Ba2Pd6BSb (R-3m)
functional: r2SCAN
calculated E_g^SOC: 0.00 eV

AgNpO2(SeO3) (P-1)
functional: r2SCAN+U
E_f: -1.84 eV atom⁻¹